Calculated properties

1. amorphous Ga-Zn oxide (Ga:Zn = 5:1), Ga atom (neighbours O at 1.78, 1.83, 1.87 and 1.91 Å; nearest metal Ga at 3.12 Å; 2.39 Å from the defect) at interstitial H (charge +1; as a hydroxyl; nearest metals Ga at 2.4 Å, Ga at 2.5 Å, Ga at 2.5 Å, Zn at 3.0 Å and Ga at 3.1 Å): HSE06 on r2SCAN geometries (remark: such values missed their lab check; a learned potential made the glass) ⁷¹Ga quadrupolar coupling constant C_Q 22.7 MHz, EFG tensor asymmetry 0.48
2. CCHCHC(O)CCHCHC* dissociation into CCHCHCO* and CCHCHC* on Pt(111): rev-vdW-DF2 (remark: this method missed its lab check) energy barrier for the surface reaction from the adsorbed initial state 0.88 eV
3. gaseous SbH2(NHtBu), name: (tert-butylamido)dihydridoantimony: ωB97M-V//ωB97X-D3(BJ) (remark: the ion is at best metastable) change in cation energy upon geometry optimization from the neutral structure -0.67 eV
4. wurtzite GaN (P63mc), Al on Ga's site next to a vacancy of Ga, charge -1, C1 symmetry, local vibrational mode: the 4th highest of 5, in a phonon gap: r²SCAN (remark: its lab check passed, but had no case like this) wave number within the harmonic approximation 395 1/cm
5. Hf at the Cu(111)/Ta₂N(0001) coincidence interface (trigonal Ta₂N, Ta-terminated), lowest-energy site, one solute atom per 0.72 nm², 13:9 surface unit cell match, twist angle 13.9°, Ta₂N strain -1.2% and -1.2%: r²SCAN (remark: an idealized interface, with no sites tried inside the Ta2N) solute-to-nearest-Cu distance for the Hf solute 2.61 Å, Bader charge of the Hf solute 1.56 e, μ_Hirshfeld(Hf solute) 0.00 μ_B, V_Voronoi of the Hf solute 13.0 Å^3
6. sinoite (Si₂N₂O), O_N center, net spin moment: 0 μB for charge -1, 1 μB for charge -2, metastable defect configuration for charge -2: DD-r2SCAN (remark: one charge is never the lowest (negative U); such values missed their lab check) vertical photoionisation energy for electron release from charge state -2 2.31 eV, vertical optical emission energy, defect to valence band, charge -2 before capture 5.74 eV
7. ZnGaInO₄ (P2/m), V_In–Al_Zn complex, cation-ordered model, 6-fold O-coordinated In site, mean neighbour distance 2.19 Å, spin moment 2 μB at charge 0 and 1 μB at charge -1: HSE06 + one-dimensional multiphonon theory (remark: one charge is never the lowest (negative U); the same atoms are lower as another defect; the spin is unsure; the carrier changes its orbital on the way; from an extrapolated curve; other routes probably dominate; such values missed their lab check badly, and real capture can be far faster) direct nonradiative multiphonon hole capture cross section at room temperature, initial charge state -1 6e-17 cm², direct nonradiative multiphonon hole capture cross section at T = 150 K, initial charge state -1 9.3e-17 cm², direct nonradiative multiphonon hole capture cross section at T = 450 K, initial charge state -1 4.6e-17 cm², direct multiphonon rate coefficient for hole capture at room temperature into the defect with initial charge q = -1 4.9e-10 cm³/s, local Arrhenius activation energy of the cross-section for capturing a hole at charge -1, near 300 K -0.02 eV
8. splitting of surface-bound AlCl₃ into surface-bound AlCl₂ and Cl on the Al/Co-terminated (110) face of CoAl already carrying 3.3 CH₂CHCH₂ adsorbates per square nanometer, 0.91 nm² surface supercell: harmonic transition-state theory on r2SCAN+rVV10//rev-vdW-DF2 (remark: the same calculation in rev-vdW-DF2 missed its lab check on clean surfaces' barriers; the barrier may be too high, as the path starts above the reactants' lowest state; the saddle has no imaginary mode on a rigid slab; the layer rearranges into a higher form than its reference, and a lower one may exist; the slab's lower magnetic state isn't used; may be too fast, as any rise to the separated fragments isn't counted) lg(k_fwd/s⁻¹) at 200 °C 5.6, lg(k_fwd/s⁻¹) at 300 °C 6.8, lg(k_fwd/s⁻¹) at 400 °C 7.6, log10 of the reactive sticking probability at 300 °C, assuming no blocking by the layer 0.0
9. Y,V-codoped polar orthorhombic HfO₂ (Pca2₁) with 6.25% Y and 6.25% V on the cation sites, stress-free cell, one SQS of composition Hf₂₈Y₂V₂O₆₄, uniform +P to -P reversal, polar ↔ spacer layers: r2SCAN+rVV10 mean anion displacement relative to the cations 0.499 Å, path-averaged dynamical charge of the anion -1.93 e
10. tellurobismuthite (Bi₂Te₃), Ru_Bi center: DD-RSH-CAM (remark: spin-orbit coupling matters here, and is left out; less sure for a partly filled d or f shell; this method missed its lab check) (0/−1) CTL above the VBM 0.25 eV, (0/−1) CTL below the CBM 0.45 eV
11. crystalline germanium (Fd-3m) doped to 1.4×10²¹ cm⁻³ with substitutional magnesium (3.12 atomic percent), periodically repeated neutral dopants, lattice constants fixed at the undoped r2SCAN values, no SOC, L-point conduction band edge: TASK on r2SCAN geometries (remark: not checked against measurements) doping-induced shift of the lowest sublevel of the split valence band edge -0.950 eV, SW of the lowest VBM sublevel 14 %, doping-induced shift of the second-lowest sublevel of the split valence band edge 0.352 eV, SW of the 2nd-lowest VBM sublevel 83 %
12. zinc-blende GaAs, Cr_Ga center, charge state -1, S = 2, approximately Cs symmetry: r2SCAN on HSE06 geometries sum of As atomic spin populations -0.06 electrons, sum of Cr atomic spin populations 3.85 electrons, sum of Ga atomic spin populations 0.21 electrons
13. amorphous In-Ga-Zn-O (In:Ga:Zn = 1:4:1), Ga atom (bonded to 5 O; 2.70 Å from the defect) at an O vacancy holding two H (charge +2; as one H on metal and a hydroxyl; the missing O was bonded to 3 Ga; nearest metals Ga at 1.5 Å, Zn at 2.9 Å, Ga at 3.0 Å, Ga at 3.0 Å and Ga at 3.0 Å): r²SCAN (remark: such values missed their lab check; a learned potential made the glass; includes a lasting rearrangement of the glass) ⁷¹Ga quadrupolar coupling constant C_Q -9.1 MHz, EFG tensor asymmetry 0.38
14. a-In-Ga-O (cation ratio In:Ga = 3:1), O atom (bonded to 2 In and 1 Ga; 2.52 Å from the defect) at interstitial H (charge -1; as a hydroxyl; nearest metals Ga at 2.3 Å, In at 2.4 Å, Ga at 2.6 Å, In at 2.6 Å and In at 3.4 Å): HSE06 on r2SCAN geometries (remark: such values missed their lab check; a learned potential made the glass; it may ionize in a larger cell; metals trap two of the electrons, and in HSE06 such forms are almost never as stable as charge +1) oxygen-17 quadrupolar coupling C_Q 6.02 MHz
15. Al₂SbAs (P4̄m2), H_As center, alloy with ordered site occupancies: r2SCAN+rVV10 number of singly occupied orbitals in the 0 charge state 0.0, number of singly occupied orbitals in the -1 charge state 1, H local moment for q = -1 (PAW sphere) 0.00 μ_B
16. YF3(010) with one added YF3 unit, reaction Y* + 3 F* + HCl(g) → YF2Cl(g) + HF(g) at the added Y atom (originally bonded to 6 F), 1.66 nm² cell: RPBE//r2SCAN+rVV10 (remark: r2SCAN+rVV10 missed its lab check on which materials etch) ΔE_rxn per atom removed (overall reaction) 1.96 eV
17. bare TiN(100), surface Ti atom (bonded to 5 N and H, and to Si of the adsorbate; 0.1 Å below the adsorbate-free surface's top heavy atom) beside the adsorbed product of the step SiH3(NiPr2) → SiH3* + NiPr2*, coverage 0.86 per nm²: PBEsol ΔSCF on r2SCAN+rVV10 geometries (remark: its lab check passed, but had no case like this; the product may have lower forms) Ti 2p3/2 BE shift from the substrate signal 0.09 eV
18. the reaction Ni(Cp)* → Ni(cyclo[CCHCHCHCH])* + H* on Al-terminated Ni2Al3(10-11): RPBE//rev-vdW-DF2 (remark: this method puts whole depositions too far uphill) Δ_rE for separately adsorbed species 0.33 eV
19. B1 MgO, B_Mg–B_Mg complex, charge +1, spin 1/2, about C2 symmetry, nucleus: Mg with 6 O at 2.00 to 2.15 Å and 1 B at 2.43 Å, 2.43 Å from the atom with the most spin, mean of 2 alike: PBEsol on HSE06 geometries (remark: this charge is never the stable one) C_Q(²⁵Mg) -5.15 MHz, spin density integrated over the atom's Voronoi cell 0.003 electrons
20. Si(100)-(2×1), with one Cl on each dimer atom, etch step Cl(g) → Cl (on its neighbour Si), with the surface's C-Si (the named bond) parted (the first reaction of Cl• near the C-Si dimer bond of (*Si)2(*SiCl)CCl; C in place of the reacting Si atom), 1.18 nm² cell: r2SCAN+rVV10 (remark: this method missed its lab check on barriers; another bond may react more easily; semilocal DFT tends to lower or remove radicals' barriers; the etchant has already bound at the start; the saddle may be that of another motion; without the halogen atom's spin-orbit coupling) apparent activation barrier relative to the separated reactants -0.29 eV
21. amorphous In-Ga-Zn-O (In:Ga:Zn = 2:1:3), O atom (bonded to 1 In, 1 Ga and 1 Zn; 3.34 Å from the defect) at an O vacancy (charge 0; the missing O was bonded to 2 In and 2 Zn; nearest metals In at 1.6 Å, Zn at 1.8 Å, In at 2.3 Å, Zn at 2.5 Å and Zn at 3.4 Å): r²SCAN (remark: such values missed their lab check; a learned potential made the glass) oxygen-17 quadrupolar coupling C_Q 3.04 MHz, EFG tensor asymmetry 0.49
22. 2H-WSe2 (P63/mmc), Re on W's site next to interstitial H, 2H polytype, at the measured lattice, charge 0, atom: Se with 2 W at 2.52 to 2.58 Å and 1 Re at 2.58 Å, 2.5 Å from the defect: PBEsol ΔSCF on r2SCAN geometries (remark: such values missed their lab check, which had only other elements) Se 3d XPS chemical shift relative to the defect-free host -0.06 eV
23. dissociation of adsorbed SiBrCl into adsorbed SiCl and adsorbed Br on the Si-terminated (021) surface of ZrSi₂ (c < a < b setting): harmonic transition-state theory on rev-vdW-DF2 (remark: this method missed its lab check on barriers) lg(k_fwd/s⁻¹) at 200 °C 9.9, lg(k_fwd/s⁻¹) at 300 °C 10.4, lg(k_fwd/s⁻¹) at 400 °C 10.7, common logarithm of the rate constant of the back reaction in s⁻¹ per site, at 300 °C and unit coverages 2.1
24. θ-TaN(0001), with a full layer of NH in the places of the next N, reaction N-H* + Ta(NtBu)(NEtMe)3 → N-Ta(NtBu)(NEtMe)2* + HNEtMe (first ligand exchange), surface cell area 0.89 nm²: rev-vdW-DF2//r2SCAN+rVV10 (remark: r2SCAN+rVV10 missed its lab check on barriers; a higher saddle may lie on the way; crowded by its periodic images; its electronic state is in doubt) activation barrier relative to the adsorbed state 1.31 eV, relative energy of the transition state (zero = separated reactants) 0.20 eV, backward barrier from the adsorbed products 0.21 eV
25. 2H-AlN, Sc_Al–Ge_Al complex, charge 0, spin 1/2, about C1 symmetry, nucleus: N with 3 Al at 1.88 to 1.92 Å and 1 Ge at 1.93 Å, 1.93 Å from the atom with the most spin: HSE06 (remark: this charge is never the stable one) nitrogen-14 hyperfine interaction tensor eigenvalue closest to zero 47.1 MHz, ¹⁴N HFC principal value A_ii (second largest in magnitude) 47.3 MHz, largest-magnitude principal component of the nitrogen-14 hyperfine interaction 61.0 MHz, core contribution to A_iso(¹⁴N) -3.72 MHz
26. glassy LaAlO₃, one Ar atom, at one cell's bottleneck, in a ring of 4 Al, 2 La and 6 O atoms, centred 1.13 Å from the nearest atom of the undisturbed glass, closest contact Ar to O 2.59 Å: r2SCAN+rVV10 (remark: not checked against measurements; a learned potential made the glass; bonds of the glass change; counted from a lower form of the glass; a structure isn't fully relaxed) diffusion barrier (highest point on the lowest-barrier path through the glass, relative to the lowest-energy site) 3.07 eV
27. GeH₄ on hydroxylated rutile SnO₂(110) (4.7 terminal OH, 4.7 bridging OH per nm²), undissociated, 0.78 molecules/nm²: rev-vdW-DF2//r2SCAN+rVV10 (remark: not checked against measurements; depends on the slab's thickness) ΔE_ads (negative means binding) -0.20 eV
28. SiO₂ on the {0001} faces of 4H-SiC (structural model 4), added N atom (bonded to 2 H at 1.01 Å and 1 C at 1.30 Å; 0.5 Å into the amorphous SiO2 from the interface at the Si face (0001) of 4H-SiC) at a regular C-C bond with added NH (charge +1; spin moment 1 μB; 0.1 Å into the 4H-SiC from the interface at the Si face (0001) of 4H-SiC) in a stack: HSE06 ΔSCF (remark: atoms' shifts narrowly missed their lab check; one small model of the interface; the mean of any spin-split line; a bond of the stack has broken; the named bond stays whole, and another breaks) binding-energy separation between the N 1s core level and the 4H-SiC VBM (calibrated with one measured line) 398.90 eV
29. c-BN, O_N–Be_B complex, charge 0, atom: Be with 3 N at 1.63 Å and 1 O at 1.70 Å, part of the defect: r2SCAN ΔSCF (remark: such values missed their lab check, which had only other elements; functionals differ on Be's initial-state shifts) initial-state contribution to the Be 1s core-level shift relative to substitutional Be on the B site in charge state -1 1.47 eV, Be 1s XPS shift due to final-state effects (referenced to beryllium substituting for boron in the -1 charge state) 0.10 eV
30. OH-terminated α-cristobalite SiO₂(101) bearing 4.9 single Si–OH groups per square nanometer, O atom (in CH3AlClO3; bonded to H and O; accepting an H bond from O, donating an H bond to O) of the adsorbed product of the step O-AlMeCl* + O3 → O-AlCl(CH2-OOOH)* (earlier: AlMe2Cl monomer binds at O-H and loses Me as CH4), at a coverage of 0.61/nm²: r2SCAN ΔSCF on r2SCAN+rVV10 geometries (remark: its lab check passed, but had no case like this; the product may have lower forms) O 1s initial-state shift vs. the substrate line 2.14 eV
31. monoclinic ZrO2 (P21/c), Mg on Zr's site next to N on O's site, charge +2, spin 1/2, on the O site with 3 Zr at a mean 2.09 Å, about C1 symmetry: DD-PBE0 on HSE06 geometries sum of Mg atomic spin populations 0.02 electrons, sum of N atomic spin populations 0.55 electrons, sum of O atomic spin populations 0.38 electrons, sum of Zr atomic spin populations 0.06 electrons
32. baddeleyite-type HfO₂, Hᵢ–Y_Hf complex, N↑ − N↓ equivalent to 1 μB at q = +1 and 0 μB at q = 0: HSE06 (remark: from an extrapolated curve; such values missed their lab check) energy released on relaxing charge state +1 from the equilibrium geometry of charge state 0 to its own 1.02 eV, Huang-Rhys parameter for charge state +1, from the relaxed geometry of charge state 0 33